Q: What does r2SCAN meta-GGA give for P at the Σ13 (431) symmetric tilt grain boundary about [1̄11] in bcc Mo (substituting on the most open Mo site, one solute atom per 1.01 nm²) (remark: this method missed its lab check)?
A: The segregation energy relative to a substitutional site in bulk Mo (negative = favorable segregation) is -0.33 eV.